Simulation summary

Formula  Space group  System  Theory  Remark  E_vac − EF [eV]
CaPt2Ga2  P4/nmm  (100) surface, 6.1 Å film  HISS+SOC  -  3.91
rhombohedral Al2W3Ti3  R32  (10-10) surface, 8.2 Å thin film  GGA-PBEsol  -  4.08
Pd7ScGe2  -  slab cut parallel to the (100) plane, slab thickness of about 8 Å, indexed in the ordered cell, Pd atoms nearest the surface replaced with Pt  BEEF-vdW  -  5.06
hexagonal InNi2Y  P63/mmc  (10-10) surface, 7.5 Å thin film  HSE  -  3.53
tetragonal Rh4Ir  I4/m  (110) surface, 4.2 Å thin film  HSE  -  4.24
BaIn2Ga  Amm2  (010) surface, 5.0 Å film  r²SCAN  -  3.32
CaAuSb  -  (10-10) film, about 8 Å thick, with Ag for the outermost Au  GGA-PBEsol  -  4.07
orthorhombic Fe2KSe3  Cmcm  (110) surface, 6.9 Å thin film  GGA-PBEsol  -  3.69
hexagonal NbZrHf2N4  P-6m2  (11-20) surface, 6.2 Å thin film  r²SCAN  -  3.98
monoclinic InTlSe  C2/m  (100) surface, 21.6 Å thin film  GGA-PBEsol  -  3.54
CaZn2Al2  -  (100) film, about 8 Å thick, with Si for the outermost Al  HSE  doubtful  3.95
tetragonal CuPdPtHf  I-4m2  (100) surface, 7.9 Å thin film  HSE  -  4.41
NbMo4SSe9  -  neutral Nb-on-Mo antisite (next to 6 Se) in a sheet, 30-atom cell  HSE  doubtful  5.80
tetragonal ZnBa2  I4/mcm  (101) surface, 8.2 Å thin film  LDA  -  1.06
rhombohedral Ru5Mo2  R-3m  (11-20) surface, 6.7 Å thin film  GGA-PBEsol  -  4.42
tetragonal AlTi5Sb2  I4/mcm  (101) surface, 11.5 Å thin film  GGA-PBEsol  -  3.91
tetragonal Al2CuNiRu  I4mm  (110) surface, 4.2 Å thin film  HSE  -  4.85
YScPd2  Fm-3m  (110) surface, 7.1 Å film  r²SCAN  -  3.45
tetragonal Cu4Ni4Rh  I4/mmm  (001) surface, 5.3 Å thin film  WC  -  4.77
hexagonal Ga3In2NiY3  P-62m  (10-10) surface, 18.4 Å thin film  HSE  -  3.59
BiSnAu2  -  slab cut parallel to the (001) plane, film thickness ca. 8 Å, Miller–Bravais indices {10-10} in the underlying hexagonal lattice  TASK  -  4.11
AlPd4Sc5  -  slab cut parallel to the (101) plane, ~10 Å slab cut parallel to {510} of the cubic parent structure, with Au occupying the outermost Pd sites  LDA  -  3.48
monoclinic Ti2Hf3Se8Te2  Cm  2D slab, 2-layer  r²SCAN  doubtful  5.24
orthorhombic Pd2Ta  Immm  (100) surface, 7.1 Å thin film  HISS+SOC  -  4.48
hexagonal ordered W0.25Mo0.75Ru  P-6m2  (11-20) surface, 4.1 Å thin film  r²SCAN  -  4.02
ZrIr2  I41/amd  (001) surface, 6.2 Å film  r²SCAN  -  4.73
rhombohedral AlFe3Ge  R-3m  (10-11) surface, 16.8 Å thin film  GGA-PBEsol  -  4.49
tetragonal La5NS4  I4/mmm  (100) surface, 8.1 Å thin film  WC  -  2.07
tetragonal CuNb2  I4/mcm  (101) surface, 3.8 Å thin film  GGA-PBEsol  -  4.27
monoclinic Rh5Cr2  C2/c  (001) surface, 16.9 Å thin film  r²SCAN  doubtful  4.33
tetragonal Zn4Ag4Ba  I4/m  (101) surface, 8.1 Å thin film  r2SCAN+SOC  -  3.54
ThC  -  (001) film, about 8 Å thick, with Y for the outermost Th  v2-sregTM  -  2.63